Simulation summary

## amorphous SiO2 with 4.1 OH per nm², reaction [C4H7O2]* + Ru(tmm)(CO)3 → [C4H7O2]Ru(tmm)(CO)2* + CO (Ru(tmm)(CO)3 = tricarbonyl(trimethylenemethane)ruthenium) at a full inhibitor layer of butanoic acid (bound by nPrCOOH + OH* → C4H7O2* + H2O; 3.4 per nm²), less one molecule per cell,, 1.45 nm² cell
r²SCAN+rVV10 results
remark: not checked against measurements; one patch of a glass that a learned potential made; the separated products may be too high; the slab has a lower form
reaction energy (from the separated reactants to the separated products): 0.95 eV